Calculated properties

According to PET-MAD-S 1.6 (machine-learned potential), TiZnPt<sub>10</sub>P<sub>2</sub> (I4/mmm) has a formation energy of -0.6 eV/atom.
At the HSE06 hybrid DFT level, Ga<sub>5</sub>Sn<sub>3</sub> (P4/mmm) (remark: doubtful: it relaxed to a cell whose proportions differ from the given one's by over 8%) shows a formation energy of 0.1 eV/atom.
At the HSE06 hybrid DFT level, FeCo<sub>2</sub>Rh (I4/mmm) (remark: doubtful: the run may have ended in a false, metastable or unconverged electronic or spin state) shows a formation energy of -0.2 eV/atom.
At the HSE06 hybrid DFT level, Fe<sub>3</sub>Rh<sub>2</sub> (P4/mmm) shows a formation energy of -0.5 eV/atom.
According to r2SCAN meta-GGA, SrCa<sub>4</sub>Mg (P4/mmm) has a formation energy of 0.0 eV/atom.
At the r2SCAN-L level, LiNiI<sub>4</sub> (P2/m) (remark: doubtful: it includes the strain energy of another functional's geometry) shows a formation energy of -0.7 eV/atom.
According to HSE06 hybrid DFT, Au3Ag6In2 (C2/m) has a formation energy of -0.1 eV/atom.
According to DFT (PBEsol), CuCoSnS4 (Imma) has a formation energy of -0.5 eV/atom.
According to DFT (PBEsol), Sr<sub>2</sub>CuO<sub>2</sub>ClBr (I4mm) has a formation energy of -2.1 eV/atom.
At the MS2 level, K<sub>2</sub>LiCrH<sub>6</sub> (P-3m1) shows a formation energy of -0.3 eV/atom.
At the r2SCAN meta-GGA level, TiVS<sub>3</sub>Se (Pm) (remark: doubtful: it includes the strain energy of another functional's geometry) shows a formation energy of -1.2 eV/atom.
According to MACE-MPA-0 (machine-learned potential), CrPt<sub>4</sub> (I4/m) (remark: not the ground state) has a formation energy of -0.2 eV/atom.
At the HSE06 hybrid DFT level, TaW2Mo3 (I4/mmm) shows a formation energy of -0.1 eV/atom.
According to PET-OMat-S (machine-learned potential), NaAc<sub>2</sub>OsSe<sub>6</sub> (Fm-3m) has a formation energy of -0.9 eV/atom.
According to PET-OMAD-S (machine-learned potential), Rh<sub>3</sub>Ru<sub>5</sub> (I-4m2) has a formation energy of 0.1 eV/atom.
At the MS-PBEl level, La<sub>8</sub>P<sub>3</sub>NS<sub>3</sub> (R-3m) (remark: doubtful: it includes the strain energy of another functional's geometry) shows a formation energy of -1.7 eV/atom.